First-principles data

| Crystal | Space group | Case | Method | Remark | Result |
|---|---|---|---|---|---|
| intermetallic SrPtZn | P-6m2 | - | r²SCAN-L | doubtful: it includes the strain energy of another functional's geometry | formation energy -0.76 eV per atom |
| copper silicide (Cu8Si) | I4/mmm | (101) surface plane, slab thickness = 13.1 Å | DFT-PBEsol | - | surface energy 1.81 J/m² |
| hafnium nickel phosphide (HfNiP) | Pnma | (010) surface plane, slab thickness = 3.7 Å | PBEsol+DMFT | - | largest lasting moment of a d shell in the paramagnet 0.050 μB; largest instantaneous moment of a d shell 0.992 μB; mass enhancement of the quasiparticles 1.101 |
| intermetallic TiPd2 | I4/mmm | Au on the Ti site, Au doping level: 20% | DFT (LDA) | - | density of states within about 0.4 eV of the Fermi level 0.653 states/eV per atom |
| niobium silicide (Nb3Si2) | P4/mbm | Sn on the Si site, 1 out of 12 | DFT-r2SCAN | - | density of states within about 0.4 eV of the Fermi level 0.541 states/eV per atom |
| W2Mo7Pt3 | Pm | neutral Pt-on-Mo antisite (site 1 of 4), 24-atom cell, from the pure elements | DFT-HSE06 | doubtful: it includes the strain energy of another functional's geometry | formation energy -0.99 eV |
| TlC4O2F2 | P-1 | P on the O site (site 2 of 2), P doping level: 12.5% | MS-PBEl | - | computed widest gap near the Fermi level 0.901 eV; computed gap between filled and empty levels 0.558 eV |
| Na2CdSiSe4 | I-42m | neutral Se interstitial, 32-atom cell, from the pure elements | DFT-r2SCAN | - | formation energy 1.36 eV |
| Zr3PdAu2Zn3 | P-62m | (10-10) surface, 6.4 Å film | DFT-PBEsol | - | surface energy 1.98 J/m² |
| CaRhSiN | P4/nmm | (100) surface plane, slab thickness = 5.8 Å | rVV10 | doubtful: it includes the strain energy of another functional's geometry | surface energy 1.51 J/m² |
| RhAl8 | I4/mmm | - | DFT-HSE06 | - | computed band gap 0.00 eV |
| intermetallic ScHfSn | - | (100) thin film, ~8 Å thick ({110} of the parent tetragonal lattice) | DFT-PBEsol | - | work function 3.79 eV |
| zirconium palladium oxide (ZrPd2O6) | P-31m | (11-20) surface plane, slab thickness = 7.6 Å | DFT-HSE06 | - | computed band gap 1.54 eV |
| Ti2Pt3S5Se5 | Cm | sheet, 2 layers | rVV10 | doubtful | electron affinity 5.64 eV |
| ordered ScTe0.5Se0.5 | P-6m2 | neutral Sc vacancy, 36-atom supercell, elemental reference states | DFT-PBEsol | - | formation energy 1.03 eV |
| enargite Cu3AsS4 | - | P on the S site (site 2 of 3), 1 out of 16 | r²SCAN+SOC | doubtful: it includes the strain energy of another functional's geometry | substitution energy 0.91 eV |